Q: What does HLE16 give for YAlNb2O8 (space group C2)?
A: The electron effective mass m* is 2.49 m_0.

Q: What does hybrid DFT (HSE06) give for Pd substituting for Ta (3-fold site) in TaN (space group P-62m) (1 in 18)?
A: The average DOS within approximately ±0.4 eV of the Fermi level is 0.161 states/eV per atom.

Q: What does DFT (r2SCAN) give for fluorine incorporated on the oxygen sublattice (FO) in a sheet of NiO2 (1 out of 24) (remark: doubtful)?
A: The conduction band minimum below the vacuum level is 7.3 eV.

Task: estimate the DFT (r2SCAN) result for the (010) face of PdPtLa2Mg4 (space group Amm2, no. 38) (10.7 Å thick).
Answer: computed Eg 0.0 eV